SevenNet-l3i5 (machine-learned potential) predicts that rhombohedral YSc2GaN4 (yttrium scandium gallium nitride) (R-3m) (ordered R-3m structure with 20% unlike-atom pairs) has a ΔHf of -1.37 eV/atom.
GLLB-SC gives Zn2AsI (R3m) (at 2 GPa) a theoretical band gap Eg of 1.01 eV.
MACE-MPA-0 (machine-learned potential) predicts that Nb2CP MAX phase (remark: without LO-TO splitting) has a highest phonon wavenumber at q = 0 (without LO–TO splitting) of 530 cm-1.
PBE gives trigonal Ba2SrTi3O9 (barium strontium titanium oxide) (P3m1) (+2% strain along the [1-100] axis, no transverse cell relaxation) a ΔE vs. the undeformed cell of 3.317 meV/atom and a uniaxial stress (+ tensile, − compressive) of 4.277 GPa.